Computed values

Q: What does DFT (r2SCAN) give for a Si dangling bond (backed by three N) with added Cl near the interface of Si3N4 on the polar faces of Al0.25Ga0.75N (1.0 Å into the amorphous Si3N4 from interface 2, the N face, (000-1), of Al0.25Ga0.75N against Si3N4) (remark: one site in one model; the site was built around H, so may be tight; a lower structure may be missing; not checked against measurements)?
A: The passivation energy referenced to molecular Cl2 (negative = exothermic, EF at mid-gap of Al0.25Ga0.75N) is -1.45 eV and the defect passivation reaction energy from HCl evolving 1/2 H2, exothermic negative, EF at midgap of Al0.25Ga0.75N is -0.49 eV.

Task: estimate the PBE0-D3(BJ) on r²SCAN+rVV10 geometries result for the reaction Si-C + HBr → Si-Br + H-C of one molecule with one Si-C bond in amorphous SiOC (9 at.% C, no H, modeled as Si42C10O64) (at one 1.88 Å bond picked for a low transition state, with the attacked Si bonded to 2 O and 2 C, and the leaving C to 4 Si at angles of 87°, 109° and 139° to the bond) (remark: barely checked against measurements; the glass is a bond-switching model; probably about 0.2 eV too low, to judge by coupled cluster on molecules).
Answer: TS energy (relative to the isolated molecule and bare glass) 1.39 eV and energy barrier relative to the most stable pre-reaction complex at the bond 1.87 eV

Task: estimate the hybrid DFT (HSE06) result for a missing Ge atom close to the HfO2/Ge(001) heterointerface (1.8 Å into the Ge from interface 1, the upper (001) face of Ge against HfO2, at a site bonded to 4 Ge) (remark: one site in one model; one charge is only metastable; the defect moves or rebonds away from this site; includes a wider rearrangement of the stack; not converged with the cell's size; this method missed its lab check).
Answer: trap energy ET − EV for the +2/-2 transition, with respect to the a-HfO2 valence band 2.74 eV and E_CBM(a-HfO2) − ε(+2/-2) 2.81 eV

Task: estimate the transition-state theory on ωB97M-V//r²SCAN+rVV10 result for the ligand transfer F* + Al(CH3)2(OCH3) → OCH3* + AlF(CH3)2, which hands OCH3 to a top La atom (originally bonded to 9 F) on (0001) LaF3 surface (1.33 nm² cell) (remark: r2SCAN+rVV10 missed its lab check on barriers; a higher saddle may lie on the way; a lower path may exist; other bonds change too; the products lie above the transition state).
Answer: base-10 logarithm of the forward rate constant in s⁻¹ at 150 °C, with the adsorbed state as the initial state -3.2, base-10 logarithm of the forward rate constant in s⁻¹ at 250 °C, with the adsorbed state as the initial state -0.3 and base-10 logarithm of the forward rate constant in s⁻¹ at 350 °C, with the adsorbed state as the initial state 1.7